formula; case; functional; remark; result
Si in fcc Ir (at the Σ3 (112)[1-10] STGB); substituted for Ir, areal solute concentration 2.76 atoms/nm²; PBEsol + spin-orbit coupling + Landauer transport; "the same calculation in r2SCAN missed its lab check on pure metals' clean boundaries; may not be converged"; "specific resistance added to the clean boundary's 0.113 fΩ m²; specific resistance 0.714 fΩ m²; mean electron reflection probability 57.6 %; Landauer conductance per area 0.8064 ×10¹⁵ S/m²"
C at the (11-21)[1-100] symmetric tilt grain boundary in hcp Ru; interstitial impurity, 2.39 impurity atoms per nm²; r²SCAN + Landauer transport; this method missed its lab check on pure metals' clean boundaries; "specific resistance added to the clean boundary's 0.145 fΩ m²; specific resistance 0.541 fΩ m²; mean electron reflection probability 45.9 %; Landauer conductance per area 0.8481 ×10¹⁵ S/m²"
Ag impurity in a Σ7 [-111](321) symmetric tilt boundary of FCC Cu; substituted for Cu, areal solute concentration 1.05 atoms/nm²; r²SCAN + Landauer transport; "this method missed its lab check on pure metals' clean boundaries; may not be converged"; "specific resistance added to the clean boundary's 0.001 fΩ m²; specific resistance 0.157 fΩ m²; mean electron reflection probability 15.2 %; Landauer conductance per area 0.9701 ×10¹⁵ S/m²"
S solutes at the coherent Σ3 (112) twin, tilt axis [1-10], in bcc Mo; substituted for Mo, areal solute concentration 2.74 atoms/nm²; PBEsol + Landauer transport; "the same calculation in r2SCAN missed its lab check on pure metals' clean boundaries; may not be converged"; "specific resistance added to the clean boundary's 0.216 fΩ m²; specific resistance 0.864 fΩ m²; mean electron reflection probability 51.7 %; Landauer conductance per area 0.5984 ×10¹⁵ S/m²"
fluorine-containing Σ = 3 (111)[1-10] symmetrical tilt (coherent twin) boundary in face-centred cubic Rh; substituted for Rh, areal solute concentration 5.33 atoms/nm²; PBEsol + Landauer transport; "the same calculation in r2SCAN missed its lab check on pure metals' clean boundaries; may not be converged"; "specific resistance added to the clean boundary's 0.419 fΩ m²; specific resistance 0.497 fΩ m²; mean electron reflection probability 52.2 %; Landauer conductance per area 1.050 ×10¹⁵ S/m²"
interstitial B solute at the symmetric Σ5 (310) grain boundary with tilt axis [001] in CsCl-structure NiAl; solute concentration per unit boundary area: 1.29 nm⁻²; PBEsol + Landauer transport; the same calculation in r2SCAN missed its lab check on pure metals' clean boundaries; "specific resistance added to the clean boundary's 0.040 fΩ m²; specific resistance 0.596 fΩ m²; mean electron reflection probability 37.5 %; Landauer conductance per area 0.6290 ×10¹⁵ S/m²"
Ru substituting for Al at the asymmetric 35.4° grain boundary (1 -4 1)/(-11 -4 5) (Σ27) in CsCl-type RuAl; lowest arrangement found, 7.06 antisite atoms per nm²; LAK + Landauer transport; "the same calculation in r2SCAN missed its lab check on pure metals' clean boundaries; includes any change in the boundary's own structure; without spin, though a magnetic state lies lower"; specific resistance added to the clean boundary's 0.29 fΩ m²
interstitial F at the Σ5 (310)[001] symmetric tilt grain boundary in fluorite CoSi2; solute concentration per unit boundary area: 1.12 nm⁻²; LAK + Landauer transport; "the same calculation in r2SCAN missed its lab check on pure metals' clean boundaries; a lower structure may exist; may not be converged"; "specific resistance added to the clean boundary's 0.78 fΩ m²; specific resistance 3.25 fΩ m²; mean electron reflection probability 71.9 %; Landauer conductance per area 0.2212 ×10¹⁵ S/m²"
Co substituting for Sc at the Σ5 (210)[001] symmetric tilt grain boundary in L12 Al3Sc; solute concentration per unit boundary area: 2.68 nm⁻²; r²SCAN + Landauer transport; "this method missed its lab check on pure metals' clean boundaries; may not be converged"; "specific resistance added to the clean boundary's 1.01 fΩ m²; specific resistance 2.54 fΩ m²; mean electron reflection probability 59.4 %; Landauer conductance per area 0.2336 ×10¹⁵ S/m²"